Computed values

hydroxyl-covered wurtzite-type ZnO(0001) bearing 5.6 bridge-bonded OH groups per square nanometer, O atom (in C2H5OZn; bonded to C and Zn, and to Zn of the surface) of the adsorbed product of the step O-ZnEt* + H2O2 → O-Zn(OEt)* + H2O (earlier: ZnEt2 binds at O-H and loses Et as C2H6), coverage 0.92 per nm²; r2SCAN ΔSCF on r2SCAN+rVV10 geometries (remark: its lab check passed, but had no case like this; the slab has an unscreened polarization field; the product may have lower forms); O 1s final-state shift vs. the substrate line 0.85 eV